First-principles data

[r2SCAN meta-GGA] CsTaWO6 (space group P4122) (remark: with most of the surface rearranged): equilibrium morphology flatness = 1, elongation of the Wulff polyhedron = 1.02
[r2SCAN meta-GGA] La4PdCu2Si3HCl (space group R3m): equilibrium morphology flatness = 2.28, surface area fraction of the dominant form on the equilibrium crystal shape = 44 %, weighted surface energy γ̄ (Wulff shape) = 0.84 J m⁻², energy of formation of a 5 nm nanocrystal = -0.854 eV atom⁻¹, sphericity Ψ of the equilibrium particle shape = 0.84
[r2SCAN meta-GGA] Li2Ta7C6N2 (space group P-3m1): equilibrium morphology flatness = 4.65, surface area fraction of the dominant form on the equilibrium crystal shape = 70 %, weighted surface energy γ̄ (Wulff shape) = 0.85 J m⁻², energy of formation of a 5 nm nanocrystal = -0.665 eV atom⁻¹, sphericity Ψ of the equilibrium particle shape = 0.61
[r2SCAN+rVV10] Cu2HgSnTe4 (space group Pna21): equilibrium morphology flatness = 1.57
[r2SCAN meta-GGA] Ta22TlGa5SnC16 (space group P3m1) (remark: with most of the surface rearranged): equilibrium morphology flatness = 1.9, surface area fraction of the dominant form on the equilibrium crystal shape = 51 %, weighted surface energy γ̄ (Wulff shape) = 1.58 J m⁻², energy of formation of a 5 nm nanocrystal = -0.403 eV atom⁻¹, sphericity Ψ of the equilibrium particle shape = 0.79
[r2SCAN+rVV10] Ag2SnSe2S (space group Cmc21): equilibrium morphology flatness = 1.43, surface area fraction of the dominant form on the equilibrium crystal shape = 40 %, weighted surface energy γ̄ (Wulff shape) = 0.35 J m⁻²
[r2SCAN+rVV10] InTeCl (space group P213): equilibrium morphology flatness = 1, elongation of the Wulff polyhedron = 1, energy of formation of a 5 nm nanocrystal = -0.767 eV atom⁻¹
[r2SCAN+rVV10] SnGe2S5 (space group I41md): equilibrium morphology flatness = 1
[r2SCAN+rVV10] SrTh5Sb3 (space group I4/mmm): equilibrium morphology flatness = 1.58, surface area fraction of the dominant form on the equilibrium crystal shape = 41 %, weighted surface energy γ̄ (Wulff shape) = 0.98 J m⁻², energy of formation of a 5 nm nanocrystal = -0.505 eV atom⁻¹, sphericity Ψ of the equilibrium particle shape = 0.88
[r2SCAN+rVV10] ReTeSe (space group F-43m): equilibrium morphology flatness = 1, elongation of the Wulff polyhedron = 1, energy of formation of a 5 nm nanocrystal = -0.152 eV atom⁻¹
[r2SCAN+rVV10] CsHf8Nb8Si16Sb9Te7 (space group Cm): equilibrium morphology flatness = 6.86, weighted surface energy γ̄ (Wulff shape) = 0.44 J m⁻², energy of formation of a 5 nm nanocrystal = -0.484 eV atom⁻¹
[r2SCAN meta-GGA] CsTa14W20Sb4 (space group P4/mmm): equilibrium morphology flatness = 8.57
[r2SCAN meta-GGA] stannous tungstate (SnWO4) (space group P21/c): equilibrium morphology flatness = 1.43, surface area fraction of the dominant form on the equilibrium crystal shape = 39 %, weighted surface energy γ̄ (Wulff shape) = 0.22 J m⁻²
[r2SCAN meta-GGA] barium orthosilicate (Ba2SiO4) (space group P63): equilibrium morphology flatness = 1
[r2SCAN meta-GGA] ordered Hf0.25Zr0.75O2 (space group P1): equilibrium morphology flatness = 1.12, surface area fraction of the dominant form on the equilibrium crystal shape = 22 %, sphericity Ψ of the equilibrium particle shape = 0.88
[r2SCAN meta-GGA] Mg6B14O26(SO4) (space group R3): equilibrium morphology flatness = 1
[GGA-PBEsol] ScGaW3O12 (space group P213): equilibrium morphology flatness = 1, elongation of the Wulff polyhedron = 1
[r2SCAN+rVV10] Ag2HgSnTe4 (space group P-42m) (remark: with most of the surface rearranged): equilibrium morphology flatness = 1.22, elongation of the Wulff polyhedron = 1, energy of formation of a 5 nm nanocrystal = -0.034 eV atom⁻¹
[r2SCAN meta-GGA] CsRbCa2HfNb2O10 (space group Pmc21): equilibrium morphology flatness = 7.57, surface area fraction of the dominant form on the equilibrium crystal shape = 83 %, weighted surface energy γ̄ (Wulff shape) = 0.22 J m⁻²
[r2SCAN+rVV10] La29As24Te4Se3 (space group C2/m): equilibrium morphology flatness = 1.06, weighted surface energy γ̄ (Wulff shape) = 0.75 J m⁻², energy of formation of a 5 nm nanocrystal = -1.657 eV atom⁻¹, sphericity Ψ of the equilibrium particle shape = 0.81
[r2SCAN meta-GGA] Hf2Nb4Ge6Sb5Te (space group P4mm): equilibrium morphology flatness = 3.89, surface area fraction of the dominant form on the equilibrium crystal shape = 65 %, weighted surface energy γ̄ (Wulff shape) = 0.65 J m⁻², energy of formation of a 5 nm nanocrystal = -0.304 eV atom⁻¹, sphericity Ψ of the equilibrium particle shape = 0.69
[r2SCAN meta-GGA] PdF2 (space group I4/m): equilibrium morphology flatness = 1, elongation of the Wulff polyhedron = 1.63
[r2SCAN+U+rVV10] aluminum molybdate (Al2Mo3O12) (space group Ia-3d) (remark: with most of the surface rearranged): equilibrium morphology flatness = 1, elongation of the Wulff polyhedron = 1
[r2SCAN meta-GGA] Na3LiMg(SO4)3 (space group Ia-3) (remark: with most of the surface rearranged): equilibrium morphology flatness = 1, elongation of the Wulff polyhedron = 1
[r2SCAN meta-GGA] tantalum dioxyfluoride (TaO2F) (space group P4/mmm): equilibrium morphology flatness = 1, energy of formation of a 5 nm nanocrystal = -3.166 eV atom⁻¹
[r2SCAN+rVV10] InAlSe3 (space group P61): equilibrium morphology flatness = 1
[r2SCAN+rVV10] ordered GeTe0.25Se0.75 (space group Pmn21): equilibrium morphology flatness = 1, surface area fraction of the dominant form on the equilibrium crystal shape = 24 %, weighted surface energy γ̄ (Wulff shape) = 0.35 J m⁻²
[r2SCAN meta-GGA] LiCa2CeSeS3 (space group Cmcm): equilibrium morphology flatness = 1.1, surface area fraction of the dominant form on the equilibrium crystal shape = 49 %, weighted surface energy γ̄ (Wulff shape) = 0.62 J m⁻²
[r2SCAN meta-GGA] Na2Mg5HfTa4Ru4 (space group P4mm): equilibrium morphology flatness = 5.08, weighted surface energy γ̄ (Wulff shape) = 0.65 J m⁻², energy of formation of a 5 nm nanocrystal = -0.105 eV atom⁻¹, sphericity Ψ of the equilibrium particle shape = 0.61
[r2SCAN+rVV10] ordered Hg0.0625Zn0.9375 (space group P-6m2), face: (0 0 1): equilibrium morphology flatness = 2, elongation of the Wulff polyhedron = 1, sphericity Ψ of the equilibrium particle shape = 0.86, contribution of {0001} to the surface area of the equilibrium crystal shape (ECS) = 42 %
[r2SCAN+D4] Hg2GeI6 (space group P-3m1): equilibrium morphology flatness = 1.19, elongation of the Wulff polyhedron = 1, energy of formation of a 5 nm nanocrystal = -0.266 eV atom⁻¹
[r2SCAN meta-GGA] NaLi2NbSi4O12 (space group P2/c): equilibrium morphology flatness = 1.53, surface area fraction of the dominant form on the equilibrium crystal shape = 42 %, weighted surface energy γ̄ (Wulff shape) = 0.85 J m⁻², energy of formation of a 5 nm nanocrystal = -2.739 eV atom⁻¹